Calculated properties

At the optB88-vdW//rev-vdW-DF2 level, the reaction Ru(tmm)(CO)3* + O* → Ru(tmm)(CO)2* + CO2* on Ru(0001) precovered with 5.0 O per nm² (1.59 nm² cell, tmm: trimethylenemethane) (remark: the same calculation in rev-vdW-DF2 missed its lab check on clean surfaces' barriers; the clean surface's cell may differ in width; the clean surface's value is doubtful) shows a coverage-induced shift of the transition-state energy from its clean-surface value, both relative to the gas phase of 1.22 eV.

At the r2SCAN level, N at a vacancy trap on the Si sublattice of titanium disilicide (Fddd) (N neighboring 1 Si and 3 Ti, vacancy creation included, reference states: N2(g) for added N, elemental silicon for removed Si) (remark: not checked against measurements) shows a dissolution energy neglecting zero-point vibrations of 1.90 eV and a solution energy E_sol including zero-point energy of 1.91 eV.